Simulation summary

When TiRu3O8 in P21/c is calculated with r2SCAN, the energy of formation is -1.69 eV per atom. When K2Cu2TiS4 in P42/mcm is calculated with r2SCAN+rVV10, the energy of formation is -1.24 eV per atom. We ran r2SCAN on AlNbO3 in Pca21 and found that its energy of formation is -2.90 eV per atom. When TiRuTe in F-43m is calculated with r2SCAN, the energy of formation is -0.69 eV per atom. When CsLiGa2S2Cl4 in C2/c is calculated with HSE06, the energy of formation is -1.43 eV per atom. When LiC6 in P-6m2 is calculated with r2SCAN, the energy of formation is 0.07 eV per atom. When Sc14Ni3Ga3 in P42/nmc is calculated with r2SCAN, the energy of formation is -0.43 eV per atom. We ran r2SCAN+U on MnPdPt2O6 in Cmmm and found that its energy of formation is -1.05 eV per atom. When W2Be2C3 in P63/mmc is calculated with r2SCAN, the energy of formation is -0.21 eV per atom. When GaSb in Pbam is calculated with r2SCAN+rVV10, the energy of formation is -0.15 eV per atom. In the lab, GaSb (F-43m) shows a formation enthalpy of -41.84 kJ/mol (298 K). We ran r2SCAN on SrTi2SnO6 in R3m and found that its energy of formation is -2.94 eV per atom. When AlSiCN in P3m1 is calculated with r2SCAN, the energy of formation is -0.93 eV per atom. When As2Te in P-3m1 is calculated with optB86b-vdW, the energy of formation is 0.03 eV per atom. We ran r2SCAN on FeNi4Cu in C2/m and found that its energy of formation is 0.01 eV per atom. When Lu5Zr3Co16 in P3m1 is calculated with r2SCAN, the energy of formation is -0.20 eV per atom. We ran PBEsol on Ti2SnC MAX phase and found that its energy of formation is -0.81 eV per atom. When ordered Sb2Te0.5S2.5 in Pmn21 is calculated with r2SCAN+D4, the energy of formation is -0.26 eV per atom. When GdSiBO5 in P31 is calculated with r2SCAN, the energy of formation is -3.20 eV per atom. When ilmenite-type LiTaO3 is calculated with r2SCAN+U, the energy of formation is -2.98 eV per atom. In the lab, LiTaO3 (hexagonal, R3c) shows a formation enthalpy of -1419.2 kJ/mol, or -2.9418 eV/atom (298 K). We ran HSE06 on Be2AlPN4 in Pc and found that its energy of formation is -1.21 eV per atom. We ran r2SCAN on Ce3N4 in I-43d (treated as non-magnetic) and found that its energy of formation is -1.50 eV per atom. We ran r2SCAN on Nb4CN2 in I4/mmm and found that its energy of formation is -0.96 eV per atom. We ran r2SCAN on KBa2GaO4 in Pnma and found that its energy of formation is -2.43 eV per atom. When ordered BeTe0.5Se0.5 in I-42d is calculated with HSE06+D3, the energy of formation is -0.67 eV per atom. When LiGaGe6 in P61 is calculated with r2SCAN+rVV10, the energy of formation is -0.06 eV per atom. When vaterite-type ErBO3 in C2/c is calculated with r2SCAN, the energy of formation is -3.42 eV per atom. We ran r2SCAN on PtIr2TeSe5 in Pnma and found that its energy of formation is -0.40 eV per atom. When ordered Ga0.5Al1.5O3 in R3 is calculated with HSE06, the energy of formation is -2.84 eV per atom. We ran r2SCAN+rVV10 on LiIrSn4 in I4/mcm and found that its energy of formation is -0.31 eV per atom. When Pt2TeSe2 in R-3m is calculated with vdW-DF3-opt2, the energy of formation is -0.33 eV per atom. When ilmenite-type ZnSnO3 in R-3 is calculated with HSE06, the energy of formation is -1.57 eV per atom. When Nb2AlSiAs2 in P-4m2 is calculated with PBEsol, the energy of formation is -0.56 eV per atom.